Computed values

HSE06+D3 gives BaSeSO6 in #146 (biaxially strained by +1.6% in the (0001) plane) a calculated E_gap of 5.53 eV.
HISS+SOC predicts that MgZrAuAg in #216 has a calculated E_gap of 0.00 eV.
r2SCAN meta-GGA gives ordered Mg0.75Hg0.25O in #215 a calculated E_gap of 1.56 eV.
When In0.5Al0.5N (alloy, wurtzite, P63mc) is measured, the optical gap is 2.56 eV (film, sputtered on sapphire, degenerate n-type 10^20-10^21 cm-3, Burstein-Moss shifted). evGW0@r²SCAN predicts that ordered In0.5Al0.5N in #160 (+3% biaxial strain parallel to (10-10), zero out-of-plane strain) has a calculated E_gap of 1.57 eV.